Within PBE0-D3(BJ)/SMD//B3LYP-D4, the aqueous reaction H2O2 + SiF2(OH)2 → H2O + SiF2(OH)(OOH) (undissociated molecules at 1 mol/L in pure water, no explicit solvent) (remark: checked against only a few measurements) is found to have a Gibbs energy of reaction at 25 °C of 36.5 kJ/mol.
Within r²SCAN+rVV10, a shorted FeCAP made of (001)-oriented Pca21 Hf₀.₅Zr₀.₅O₂ and (111)-oriented, titanium-terminated TiN electrodes (8 cation planes thick, ordered alloy, rock-salt TiN strained to fit the film, single domain, polarization counted from cubic fluorite, with Ga in place of all the outermost cations and 1/2 O removed for each outermost cation at its top interface, polarized toward the top interface) (remark: the same calculation in HSE06 missed its lab check; an interface reacted) is found to have an electron barrier (interface that the polarization points away from) of 1.00 eV, an electron barrier (interface that the polarization points toward) of 1.60 eV, a hole barrier (interface that the polarization points away from) of 3.61 eV and a hole barrier (interface that the polarization points toward) of 3.02 eV.
Within BEEF-vdW on rev-vdW-DF2 geometries, an ordered monolayer of the phosphonic acid C4H11O3P (R-PO(OH)2 → RPO3H* + ½ H2, R = butyl) on bare Pt(111) (5 molecules per nm², 1 per cell) (remark: this kind of calculation missed its lab check; such changes were mostly too negative; includes a rearrangement of the surface) is found to have a change in work function on coating of -2.15 eV.
Within optB86b-vdW on r²SCAN geometries, dissolved Ni in tantalum(III) nitride (TaN) (P6̄2m) (rich limits set by the pure elements or spontaneous vacancies, ignoring other compounds) (remark: not checked against measurements; may not be converged with the cell's size; this route is in doubt) is found to have an equilibrium activation energy of diffusion as an interstitial, from its most stable site (Ta-rich) of 3.84 eV and an equilibrium activation energy of diffusion as an interstitial, from its most stable site (N-rich) of 6.52 eV.
Within r²SCAN, an Os-for-Zn substitution (Os_Zn) in B4 zinc monoxide (in its lowest form at each charge) (remark: not checked against measurements) is found to have a transition level above valence band (+3/+2) of 0.23 eV, a pressure coefficient of the transition level's height above the valence band (+3/+2) of -39 meV/GPa and a pressure coefficient of the transition level's depth below the conduction band (+3/+2) of 49 meV/GPa.
a C vacancy with 2 N in place of 2 Si beside it near the interface of SiO2 on the polar faces of 4H-SiC (3.8 Å into the 4H-SiC from interface 1, the Si face, (0001), of 4H-SiC against SiO2) was studied in HSE (remark: one site in one model; this method missed its lab check), where its isotropic C-13 hyperfine coupling of the atom with the most spin (charge state +3) equals 150.3 MHz.
gaseous InH3(SMe2) (name: (dimethyl sulfide)trihydridoindium) was studied in binary-encounter-Bethe (BEB) theory on G0W0 levels//ωB97X-D3(BJ) (remark: not checked against measurements), where its electron energy at the peak of the ionization cross section equals 68 eV.
Within rev-vdW-DF2, N₂H₄ adsorbed on Rh(211) precovered with 1.7 hfac per nm² (1.78 nm² cell, hfac: hexafluoroacetylacetonate) (remark: this method missed its lab check on clean surfaces; the layer rearranges into a higher form than its reference, and a lower one may exist; the layer has a lower arrangement that the search missed; the search may have missed a lower arrangement of the layer) is found to have an adsorption energy (negative if bound) of -2.39 eV.
Hᵢ migration in pentatitanium trisilicide (Ti₅Si₃) (P6₃/mcm) (at the highest saddle for diffusion along [001], H next to 3 Ti) was studied in r²SCAN, where its Bader charge of H equals -0.78 e and its Bader volume of H equals 7.2 Å³.
Within harmonic transition-state theory on rev-vdW-DF2, the reaction NiCpN* → NiN* + (Cp)* on Al-terminated NiAl(100) (remark: this method missed its lab check on barriers; no saddle, and the path may rise further) is found to have a log10 of the forward rate constant in s⁻¹ (200 °C) of 9.6, a log10 of the forward rate constant in s⁻¹ (300 °C) of 10.2, a log10 of the forward rate constant in s⁻¹ (400 °C) of 10.6 and a log10 of the backward rate constant in s⁻¹ (300 °C, per site at unit coverages) of 7.6.
Within r²SCAN, an O atom (bonded to 2 Ga and 1 Zn; 3.20 Å from the defect) at an O vacancy (charge 0; the missing O was bonded to 4 Zn; nearest metals Zn at 1.6 Å, Zn at 1.8 Å, Zn at 1.8 Å, Zn at 2.9 Å and Zn at 3.1 Å) in amorphous In-Ga-Zn oxide (In:Ga:Zn = 1:3:6) (remark: not checked against measurements; a learned potential made the glass; with the core hole its sign may differ) is found to have an initial-state O 1s binding-energy shift (relative to its element's mean in the defect-free film) of 0.17 eV and an initial-state O 1s binding-energy shift (relative to the same atom without the defect) of -0.10 eV.
An Ir-for-Ge substitution (Ir_Ge) in rutile germanium(IV) oxide (in its lowest form at each charge) was studied in HSE (remark: the supercell may bias an open shell's anisotropy; not checked against measurements), where its lowest principal value of the elastic dipole (positive if it expands the crystal) (charge +1, Fermi level at the valence band top) equals 4.8 eV, its middle principal value of the elastic dipole (positive if it expands the crystal) (charge +1, Fermi level at the valence band top) equals 6.0 eV and its highest principal value of the elastic dipole (positive if it expands the crystal) (charge +1, Fermi level at the valence band top) equals 12.6 eV.
A surface Ir atom (bonded to 9 Ir, and to C and Co of the adsorbate; 0.3 Å above the adsorbate-free surface's top heavy atom; one of 2 alike) beside reacted dicobalt hexacarbonyl tert-butylacetylene (split into C10H9Co2O4 (on Ir), 2 × CO (on Ir) and H (on Ir)) on bare Ir(111) (coverage 0.63 per nm²) was studied in PBEsol ΔSCF on r²SCAN+rVV10 geometries (remark: its lab check passed, but had no case like this; other products may be lower), where its core-level Ir 4f7/2 binding energy (from the Fermi level, calibrated to one measured line) equals 60.99 eV and its core-level Ir 4f7/2 binding-energy shift (relative to the substrate's own line) equals 0.19 eV.
A complex of a Cd-for-Ga substitution and interstitial H (Cd_Ga–Hᵢ) in zinc blende gallium monophosphide (F4̄3m) (charge -1, spin 1/2, about C3v symmetry, nucleus: Ga with 4 P at 2.35 to 2.37 Å and 1 H at 2.57 Å, 2.57 Å from the atom with the most spin, mean of 3 alike) was studied in DD-PBE0 on HSE06 geometries (remark: this charge is never the stable one; the isotropic part lacks core polarization), where its isotropic ⁶⁹Ga hyperfine coupling a equals 465 MHz and its axial ⁶⁹Ga hyperfine coupling b (A∥ = a + 2b) equals 8.90 MHz.
the reaction Al(C2H5)3* → Al(C2H5)2* + C2H5* on Al-terminated RuAl(100) precovered with 7.4 CO per nm² (1.07 nm² cell) was studied in RPBE//rev-vdW-DF2 (remark: the barrier may be too high, as the path starts above the reactants' lowest state; the surface itself rearranges; the layer rearranges into a higher form than its reference, and a lower one may exist; any barrier to entering the layer is left out; an earlier saddle may be higher), where its energy of the transition state relative to the gas-phase reactant equals 2.57 eV.
Within r²SCAN ΔSCF on r²SCAN+rVV10 geometries, a surface O atom (bonded to 3 Zn, and to Hf of the adsorbate; 1.6 Å below the adsorbate-free surface's top heavy atom) beside the adsorbed product of the step Hf(NMe2)3* → Hf(NMe2)2* + NMe2* (earlier: Hf(NMe2)4 dissociates at its bond to NMe2) on pristine surface of amorphous InGaZnO₄ (coverage 0.86 per nm²) (remark: its lab check passed, but had no case like this; one small patch, and a learned potential made the glass; the product may have lower forms) is found to have a core-level O 1s binding energy (from the vacuum level of the adsorbate-free surface, calibrated to one measured line) of 535.92 eV, a core-level O 1s binding-energy shift (relative to the substrate's own line) of -0.12 eV, an initial-state part of the O 1s shift (relative to the substrate's own line) of -0.08 eV and a final-state (screening) part of the O 1s shift (relative to the substrate's own line) of -0.04 eV.
an Au atom inserted into amorphous NbN (relaxed from the largest voids, mean over sites) was studied in r²SCAN (remark: this method missed its lab check; a learned potential made the glass; the glass settled further at some sites; single hops understate the barrier to diffusion), where its barrier of the easiest single hop equals 2.27 eV and its solution energy at the easiest hop's saddle (against bulk Au) equals 3.81 eV.
An O atom (neighbours In at 2.07 Å (which has 4 O), In at 2.11 Å (5 O), In at 2.14 Å (5 O); 2.1 Å from the defect) at an O vacancy (charge +2; the missing O was bonded to 4 In; nearest metals In at 2.2 Å, In at 2.6 Å, In at 2.7 Å, In at 2.8 Å and In at 3.6 Å) in am-In₂O₃ was studied in LAK with a full core hole on r²SCAN geometries (remark: such values missed their lab check; a learned potential made the glass; includes a lasting rearrangement of the glass), where its shift of the onset of the O K-edge absorption (relative to the same atom without the defect) equals 0.19 eV and its shift of the centroid of the O K-edge absorption (relative to the same atom without the defect) equals -0.26 eV.
Interstitial Ni (Niᵢ) in 4H-carborundum (4H polytype, charge +1, 1 unpaired electron) was studied in r²SCAN (remark: rough, as its electronic state depends on the k-points), where its distance from Ni to Si (the 4th to 5th nearest Si) equals 2.34 Å, its stretching force constant between Ni and Si (the 4th to 5th nearest Si) equals 4.0 eV/Å², its distance from Ni to Si (the 6th nearest Si) equals 2.36 Å and its stretching force constant between Ni and Si (the 6th nearest Si) equals 3.9 eV/Å².
Within GGA-PBEsol, the band of the Hf-O stretch of OH bonded to Hf (mixed with the torsion of OH bonded to Hf; one mode per cell) at the reacting site before the step OH* + MeSO3H → O3SMe* + H2O on hydroxylated (1̄11) face of monoclinic-phase HfO₂ with singly coordinated OH at 2.3 nm⁻² and bridging OH at 2.3 nm⁻² (1.3 nm² cell) is found to have a mean length of the stretching bonds of 2.049 Å.
Within r²SCAN, N on O's site in monoclinic ZrO2 (P21/c) (on the O site with 3 Zr neighbours at a mean 2.09 Å, net spin 1 μB at charge +2 and 0 μB at charge +1, in a metastable form at charge +1) (remark: it has rearranged away from the named sites; one charge is never the lowest (negative U); the host also self-traps holes; such barriers missed their lab check, and real ones can be far lower) is found to have a classical capture barrier from the configuration-coordinate curves (hole capture at charge +1) of 0.01 eV and a Marcus capture barrier (hole capture at charge +1) of 0.00 eV.
CoCp2 adsorbed on Co/Si-terminated CoSi(100) precovered with 5.1 CH3 per nm² (1.56 nm² cell) was studied in optB88-vdW//rev-vdW-DF2 (remark: the same calculation in rev-vdW-DF2 missed its lab check on clean surfaces), where its adsorption energy (negative if bound) equals -1.02 eV and its change in adsorption energy from the clean surface (positive if weaker) equals 0.38 eV.
Within r²SCAN+rVV10, a Ru atom (in a molecule with no bond to the surface; bonded to 10 C) of intact adsorbed Ru(EtCp)2 on Ru(0001), with a full layer of H in fcc hollows (coverage 0.99 per nm²) is found to have a shortest bond length Ru-C of 2.18 Å, a longest bond length Ru-C of 2.19 Å and a height above the adsorbate-free surface's top heavy atom of 5.1 Å.
A Cr-for-La substitution (Cr_La) in A-type lanthanum sesquioxide (charge -2, spin 5/2, about C1 symmetry, nucleus: O with 4 La at 2.33 to 2.65 Å, 2.89 Å from the atom with the most spin) was studied in r²SCAN on HSE06 geometries (remark: this charge is never the stable one; the ground state is unsure; in a test radical the isotropic part was over 25% off the all-electron value), where its isotropic ¹⁷O hyperfine coupling a equals -5.04 MHz and its axial ¹⁷O hyperfine coupling b (A∥ = a + 2b) equals -1.22 MHz.